First-principles data

| formula | symmetry | method | remark | highest phonon wavenumber at q = 0 (without LO–TO splitting) [1/cm] |
|---|---|---|---|---|
| Pb2CN2Cl2 | C2/m, no. 12 | DFT (PBEsol) | without LO-TO splitting | 1985 |
| Mg3BeSeTe3 | Amm2, no. 38 | DFT (PBEsol) | without LO-TO splitting | 442 |
| InCoPd2 | P4/mmm, no. 123 | HSE06 hybrid DFT | without LO-TO splitting | 202 |
| Ni3O | P6322, no. 182 | r2SCAN meta-GGA | doubtful; without LO-TO splitting | 300 |